Calculated properties

1. Sc2GaC (space group R3m), at the lattice parameters of Ti2GaC: r2SCAN+SOC computed electronic band gap 0.0 eV
2. Zr2RuHg (space group P4/mmm), at the lattice parameters of Zr2RuZn: revTPSS computed electronic band gap 0.0 eV
3. ZrTiC (space group Pmmn): hybrid DFT (HSE06) computed electronic band gap 0.0 eV
4. CsNa2BN2 (space group I4/mmm): DFT (LDA) computed electronic band gap 2.7 eV
5. Ga2TeS (space group P63mc), (0001) in-plane biaxial strain of +1.6%: DSH computed electronic band gap 1.7 eV
6. Ag3PtCu2Al2 (space group Fmmm): r2SCAN+SOC computed electronic band gap 0.0 eV
7. V8Rh (space group I4/mmm): optB86b-vdW computed electronic band gap 0.0 eV
8. Al2BP3 (space group I-4m2), +6.75% [110]/[001] shear strain: DFT (LDA) computed electronic band gap 0.5 eV